First-principles data

Li2CdSnS4 (Pmn21), +3.6% biaxial strain in the (001) plane, other dimensions held by DFT-LDA => hole effective mass m_h* harmonically averaged over directions 0.571 mₑ
Ti₅C₂N₃ (I4/mmm), [001] axis strained uniaxially by +3% by PET-OMat-S (machine-learned potential) => strain energy E_s 11.18 meV/atom, axial stress under uniaxial loading (tensile positive) 11.47 GPa
Y2Ni2BiSb (R3m) by GGA-PBEsol => calculated smallest direct gap 0.982 eV
Mg₂Zn₃SeTe₄ (R3m) by GGA-PBE => hole effective mass m_h* harmonically averaged over directions 0.267 mₑ